Computed values

crystal & symmetry & system & experiment & method & remark & result \\
\hline
D022 VAl3 & I4/mmm, no. 139 & Sc-for-vanadium substitution (Sc(V)), substitution level 1/9 & - & DFT (r2SCAN) & - & unit-cell edge length a 3.766 Å; unit-cell parameter c 8.321 Å; average nearest-neighbor distance at the 12-coordinate dopant site 2.806 Å; per-atom volume change ΔV/V_0 2.158 % \\
InSiS3 & P-31m, no. 162 & - & - & r²SCAN+D3(BJ) & - & unit-cell edge length a 6.202 Å; unit-cell parameter c 6.520 Å \\
CsLi2Br3 & P-4m2 & Se substituting for Br (4-fold site), 1 in 24 & - & hybrid DFT (HSE06) & - & unit-cell edge length a 4.287 Å; unit-cell parameter c 9.932 Å; average nearest-neighbor distance at the 4-coordinate dopant site 2.591 Å; per-atom volume change ΔV/V_0 0.231 % \\
δ′-NbN & P63/mmc & - & a = 2.968, c = 5.535 Å (δ (NbN II), hexagonal, X-ray powder diffraction); NbN (hexagonal): density 8.43 g/cm³ & DFT (r2SCAN) & - & unit-cell edge length a 2.926 Å; unit-cell parameter c 5.846 Å; ρ_calc 8.190 g/cm3; average nearest-neighbor distance 2.234 Å; mean separation ⟨d⟩ between niobium and its 6 closest neighbors 2.234 Å \\
Nb & Fd-3m, no. 227 & - & Nb (Im-3m): density 8.57 g/cm³ (at STP) & DFT (r2SCAN) & - & unit-cell edge length a 7.662 Å; ρ_calc 8.232 g/cm3; average nearest-neighbor distance 2.865 Å; closest atom–atom distance 2.709 Å \\
α-TiAu & - & Pd-for-Au substitution (PdAu), substitution level 1/16 & - & DFT (r2SCAN) & - & unit-cell edge length a 3.320 Å; unit-cell parameter c 6.082 Å; average nearest-neighbor distance at the 14-coordinate dopant site 2.970 Å; per-atom volume change ΔV/V_0 -0.405 % \\
TiPt4Pd3Si8 & Pm, no. 6 & - & - & DFT (r2SCAN) & - & unit-cell edge length a 5.583 Å; unit-cell parameter b 3.511 Å; unit-cell parameter c 12.33 Å \\
Y2Zn2In & P4/mbm, no. 127 & Sc-for-Y substitution (ScY), substitution level 1/12 & - & DFT (r2SCAN) & - & unit-cell edge length a 7.183 Å; unit-cell parameter c 4.344 Å; average nearest-neighbor distance at the 15-coordinate dopant site 3.332 Å; per-atom volume change ΔV/V_0 -1.169 % \\
In2Al2NAs3 & Amm2 & Cd substituting for In (next to 2 As and 2 N), 25% Cd & - & DFT (r2SCAN) & - & unit-cell edge length a 4.004 Å; unit-cell parameter b 7.566 Å; unit-cell parameter c 11.47 Å; average nearest-neighbor distance at the 4-coordinate dopant site 2.584 Å; per-atom volume change ΔV/V_0 -0.209 % \\
ScNiP & Pnma, no. 62 & - & - & DFT (r2SCAN) & - & unit-cell edge length a 6.333 Å; unit-cell parameter b 3.734 Å; unit-cell parameter c 7.038 Å; ρ_calc 5.373 g/cm3; average nearest-neighbor distance 2.432 Å; closest atom–atom distance 2.324 Å \\
La2RhAs2 & P63/mmc, no. 194 & Co-for-Rh substitution (CoRh), substitution level 1/6 & - & DFT (r2SCAN) & - & unit-cell edge length a 4.299 Å; unit-cell parameter c 15.60 Å; average nearest-neighbor distance at the 3-coordinate dopant site 2.382 Å; per-atom volume change ΔV/V_0 -0.431 % \\
Mg5Zn & P-6m2, no. 187 & - & - & DFT (r2SCAN) & - & unit-cell edge length a 3.151 Å; unit-cell parameter c 14.72 Å; ρ_calc 2.453 g/cm3; average nearest-neighbor distance 2.993 Å; closest atom–atom distance 2.834 Å \\
Hf2ZrVN4 & R3m, no. 160 & Ti-for-Hf substitution (Ti(Hf)) (site 2 of 2), substitution level 1/8 & - & DFT (PBEsol) & doubtful: the cells may differ in a second way, such as a distortion that only some of them made, so their differences needn't come from the stated change & unit-cell edge length a 3.131 Å; unit-cell parameter c 30.22 Å; average nearest-neighbor distance at the 6-coordinate dopant site 2.196 Å; per-atom volume change ΔV/V_0 -0.826 % \\
Al2B4N5P & P1 & S substituting for N (site 2 of 3), 1 in 15 & - & r²SCAN+D3(BJ) & - & unit-cell edge length a 4.920 Å; unit-cell parameter b 4.927 Å; unit-cell parameter c 7.124 Å; average nearest-neighbor distance at the 3-coordinate dopant site 1.834 Å; per-atom volume change ΔV/V_0 4.043 % \\
Ca3SbBr3 & Pm-3m, no. 221 & - & - & DFT (r2SCAN) & - & unit-cell edge length a 6.102 Å \\
Pb4Sn3S7 & C2, no. 5 & Ag-for-Pb substitution (AgPb) (site 3 of 4), substitution level 1/8 & - & DFT (PBEsol) & - & unit-cell edge length a 7.055 Å; unit-cell parameter b 28.79 Å; unit-cell parameter c 4.064 Å; average nearest-neighbor distance at the 6-coordinate dopant site 2.799 Å; per-atom volume change ΔV/V_0 -2.715 % \\
Y5Hf3As8 & R-3m, no. 166 & P-for-As substitution (PAs) (next to 3 Hf and 3 Y), substitution level 1/16 & - & DFT (r2SCAN) & - & unit-cell edge length a 7.950 Å; unit-cell parameter c 19.58 Å; average nearest-neighbor distance at the 6-coordinate dopant site 2.762 Å; per-atom volume change ΔV/V_0 -0.511 % \\
gamma-TaNO & - & Ir-for-Ta substitution (IrTa) (next to 3 N and 3 O), substitution level 1/12 & - & hybrid DFT (HSE06) & - & unit-cell edge length a 12.93 Å; unit-cell parameter b 3.864 Å; unit-cell parameter c 6.692 Å; average nearest-neighbor distance at the 6-coordinate dopant site 1.995 Å; per-atom volume change ΔV/V_0 -0.473 % \\
Ge9Si & I-4, no. 82 & P-for-Si substitution (PSi), substitution level 1/4 & - & DFT (r2SCAN) & - & unit-cell edge length a 8.955 Å; unit-cell parameter c 5.666 Å; average nearest-neighbor distance at the 4-coordinate dopant site 2.422 Å; per-atom volume change ΔV/V_0 1.043 % \\
Zr6TiBi2 & P31m, no. 157 & - & - & DFT (r2SCAN) & - & unit-cell edge length a 7.838 Å; unit-cell parameter c 3.930 Å \\
SbSeCl & R-3m, no. 166 & Ge-for-Sb substitution (GeSb), substitution level 1/8 & - & r²SCAN+D3(BJ) & - & unit-cell edge length a 3.981 Å; unit-cell parameter c 36.45 Å; average nearest-neighbor distance at the 6-coordinate dopant site 2.622 Å; per-atom volume change ΔV/V_0 -1.302 % \\
NbGe2 & P3212, no. 153 & W-for-Nb substitution (WNb), substitution level 1/9 & - & DFT (PBEsol) & - & unit-cell edge length a 4.927 Å; unit-cell parameter c 6.743 Å; average nearest-neighbor distance at the 10-coordinate dopant site 2.760 Å; per-atom volume change ΔV/V_0 -0.725 % \\
Cd8Se3Te5 & Cm & - & - & DFT (r2SCAN) & - & unit-cell edge length a 9.047 Å; unit-cell parameter b 18.09 Å; unit-cell parameter c 7.830 Å \\
Fr2KYBr6 & Fm-3m & - & - & DFT (r2SCAN) & - & unit-cell edge length a 11.79 Å \\
Sn4GeS5Se5 & - & sheet & - & DFT (r2SCAN) & - & unit-cell edge length a 3.712 Å; unit-cell parameter b 16.16 Å; separation of the outermost nuclei along the surface normal 3.146 Å \\
Rh2NiAl3 & P4/mmm, no. 123 & - & - & DFT (r2SCAN) & - & unit-cell edge length a 2.961 Å; unit-cell parameter c 8.728 Å; ρ_calc 7.499 g/cm3; average nearest-neighbor distance 2.537 Å; mean separation ⟨d⟩ between rhodium and its 14 closest neighbors 2.736 Å \\
RbGaBiH & P3m1, no. 156 & Sn-for-Bi substitution (SnBi), substitution level 1/9 & - & DFT (r2SCAN) & - & unit-cell edge length a 4.479 Å; unit-cell parameter c 6.402 Å; average nearest-neighbor distance at the 3-coordinate dopant site 2.702 Å; per-atom volume change ΔV/V_0 -0.117 % \\
In3AlAs4 & I-42m, no. 121 & Te-for-As substitution (TeAs), substitution level 1/16 & - & DFT (r2SCAN) & - & unit-cell edge length a 6.055 Å; unit-cell parameter c 12.06 Å; average nearest-neighbor distance at the 4-coordinate dopant site 2.848 Å; per-atom volume change ΔV/V_0 2.647 % \\
Yb3Pt4 & R-3, no. 148 & Pd-for-Pt substitution (PdPt) (site 1 of 3), substitution level 1/16 & - & DFT (r2SCAN) & - & unit-cell edge length a 13.05 Å; unit-cell parameter c 5.653 Å; average nearest-neighbor distance at the 8-coordinate dopant site 2.846 Å; per-atom volume change ΔV/V_0 -0.160 % \\
FrAu3Se2 & C2/m, no. 12 & - & - & DFT (r2SCAN) & - & unit-cell edge length a 11.23 Å; unit-cell parameter b 6.489 Å; unit-cell parameter c 5.311 Å; ρ_calc 8.338 g/cm3; average nearest-neighbor distance 2.687 Å; mean separation ⟨d⟩ between francium and its 18 closest neighbors 4.094 Å \\
V5RhSi2 & P-4m2, no. 115 & Cu-for-Rh substitution (Cu(Rh)), substitution level 1/4 & - & DFT (r2SCAN) & - & unit-cell edge length a 4.636 Å; unit-cell parameter c 4.736 Å; average nearest-neighbor distance at the 14-coordinate dopant site 2.716 Å; per-atom volume change ΔV/V_0 -0.185 % \\
Sn3GeO8 & Cm, no. 8 & - & - & DFT (r2SCAN) & - & unit-cell edge length a 14.58 Å; unit-cell parameter b 3.117 Å; unit-cell parameter c 10.35 Å \\